Simulation summary

We ran scalar-relativistic r²SCAN on an isolated pair of neutral Al and K atoms (lowest electronic state found) and found that its HOMO energy at 0.9 Å is -2.94 eV, its HOMO energy at 1 Å is -3.00 eV, its HOMO energy at 1.1 Å is -2.97 eV, its HOMO energy at 1.2 Å is -3.02 eV, its HOMO energy at 1.3 Å is -3.10 eV and its HOMO energy at 1.4 Å is -3.17 eV.
When WF6 adsorbed on a full inhibitor layer of acetic acid (bound by AcOH + NH2* → C2H3O2* + NH3; 4.3 per nm²), less one molecule per cell, on amorphous Si3N4 with 4.3 NH2 and 4.3 NH per nm² (1.16 nm² cell) is calculated with transition-state theory on HSE06-D3(BJ)//r²SCAN+rVV10 (remark: not checked against measurements; one patch of a glass that a learned potential made; the slab has a lower form; with estimated vibrations), the Arrhenius desorption activation energy of the intact molecule at 400 °C is 0.65 eV, the common logarithm of k_des in s⁻¹ for the molecularly adsorbed species leaving intact at 250 °C is 10.9, the common logarithm of k_des in s⁻¹ for the molecularly adsorbed species leaving intact at 400 °C is 12.3 and the common logarithm of k_des in s⁻¹ for the molecularly adsorbed species leaving intact at 550 °C is 13.2.
We ran r²SCAN + transition-state theory on oxygen vacancy in amorphous indium–gallium–zinc oxide (In:Ga:Zn atomic ratio 1:4:1) (174-atom model no. 1) (remark: a learned potential made the glass; not checked against measurements; corrected for the glass's own relaxation; a lower path may be missing) and found that its log₁₀ D_eff (cm² s⁻¹) at 100 °C, accounting for trapping in charge state 0, with the Fermi level at the conduction-band minimum is -30.7, its log₁₀ D_eff (cm² s⁻¹) at 200 °C, accounting for trapping in charge state 0, with the Fermi level at the conduction-band minimum is -24.9, its log₁₀ D_eff (cm² s⁻¹) at 300 °C, accounting for trapping in charge state 0, with the Fermi level at the conduction-band minimum is -21.1 and its log₁₀ D_eff (cm² s⁻¹) at 400 °C, accounting for trapping in charge state 0, with the Fermi level at the conduction-band minimum is -18.5.
When the reaction (O)2AlCl* + H2O → (O)2Al(OH)* + HCl (co-reactant's ligand exchange; following O-H* + AlCl3 → O-AlCl2* + HCl and then O-H* + O-AlCl2* → (O)2AlCl* + HCl; the grafted Al is bonded to two O and one OH of the surface) on α-Al2O3(0001), hydroxylated, 15.3 bridging OH groups/nm² (surface cell area 1.37 nm²) is calculated with ωB97M-V//r²SCAN+rVV10 (remark: not checked against measurements), the ΔE_ads before reaction (negative if bound) is -0.64 eV, the reaction energy ΔE, separated reactants → separated products is 0.56 eV, the energy change from separated reactants to products still adsorbed on the surface is -0.03 eV and the ΔE_des of the gaseous product is 0.59 eV.
When the step in which adsorbed Mo(C2H5)F5 and adsorbed H react to give adsorbed MoF5 and adsorbed C2H6 on Mo(110) is calculated with harmonic transition-state theory on RPBE//rev-vdW-DF2 (remark: only an estimate, as no saddle converged; a reactant or product has no intact minimum), the log10(k_rev/s⁻¹) at 300 °C, per site at unit coverages is -8.3.
When bis(ethylcyclopentadienyl)ruthenium adsorbed on a full inhibitor layer of bis(dimethylamino)dimethylsilane (bound by SiMe2(NMe2)2 + H* → SiC4H12N* + C2H7N; 2.1 per nm²) on amorphous SiO2 surface bearing 4.1 OH groups per nm² (1.45 nm² surface unit cell) is calculated with r²SCAN+rVV10 (remark: one patch of a glass that a learned potential made; the slab has a lower form), the smallest adsorbate–inhibitor H–H separation is 2.22 Å, the height of the precursor Ru atom above the topmost heavy atom of the undisturbed layer is 1.3 Å and the Bader net charge of the adsorbate is 0.00 e.
When a C atom (bonded to 2 H, O and C) of intact adsorbed BuOH on amorphous HfO2 bearing 6.7 OH groups per square nanometer (adsorbed at a surface density of 0.84 × 10¹⁴ per cm²) is calculated with r²SCAN ΔSCF on r²SCAN+rVV10 geometries (remark: its lab check passed, but had no case like this; one small patch, and a learned potential made the glass), the C 1s XPS binding energy referred to the vacuum level of the surface before adsorption and calibrated to a single measured peak is 291.36 eV.
When a surface Ti atom (bonded to 8 Si, and to Cl and Ta of the adsorbate; level with the adsorbate-free surface's top heavy atom; one of 2 alike) beside reacted TaCl5 (split into Cl4Ta (on Si and Ti) and Cl (on Ti)) on bare C54-TiSi2(001) (coverage 0.64 per nm²) is calculated with RPBE ΔSCF on r²SCAN+rVV10 geometries (remark: its lab check passed, but had no case like this; the thin slab distorts; the surface is metastable, as it has a lower form; its calibration, in a metal, may not carry over; other products may be lower), the Fermi-referenced Ti 2p3/2 XPS binding energy calibrated to a single measured peak is 453.99 eV.
When an In atom (bonded to 6 O; 3.95 Å from the defect) at an O vacancy (charge 0; the missing O was bonded to 3 In and 1 Zn; nearest metals Zn at 1.6 Å, In at 2.0 Å, In at 2.2 Å, In at 2.4 Å and In at 3.6 Å) in amorphous multicomponent oxide with In, Ga and Zn cations in a mole ratio of 5:1:3 is calculated with LAK on r²SCAN geometries (remark: such values missed their lab check, which had only other elements; a learned potential made the glass; it may ionize in a larger cell), the ¹¹⁵In quadrupole coupling C_Q (eQV_zz/h) is 198 MHz.
We ran r²SCAN on an O atom (bonded to 2 In and 1 Ga; 3.94 Å from the defect) at an O vacancy (charge 0; the missing O was bonded to 3 In; nearest metals In at 1.7 Å, In at 2.1 Å, In at 2.1 Å, In at 3.1 Å and In at 3.6 Å) in amorphous multicomponent oxide with In, Ga and Zn cations in a mole ratio of 10:1:1 (remark: not checked against measurements; a learned potential made the glass; with the core hole its sign may differ) and found that its ΔEB(O 1s, initial state) with respect to the pristine-film O average is -0.45 eV and its initial-state O 1s core-level shift (CLS) from the same atom's binding energy in the pristine structure is 0.04 eV.
When interstitial O in monoclinic ZrO2 (P21/c) (charge 0, at a 3-fold site of O, C1 symmetry, local vibrational mode: the only one, mainly a stretch of O-O) is calculated with r²SCAN (remark: its lab check passed, but had no case like this), the harmonic ¹⁶O → ¹⁸O isotope shift for the defect O atom is -25.4 cm⁻¹ and the change in harmonic vibrational wavenumber when one ¹⁶O located 1.48 Å from the defect's oxygen is replaced by ¹⁸O is -26.3 cm⁻¹.
We ran r²SCAN + T-matrix and Boltzmann transport on Al on In's site in ZnInGaO4 (R3m) (ordered model, neutral, 1e20 defects/cm³) (remark: this method missed its lab check; the real, disordered material conducts heat much less well) and found that its 300 K lattice thermal conductivity k⊥c is 25.0 W/m·K and its c-axis lattice thermal conductivity κL at 300 K is 18.7 W/m·K.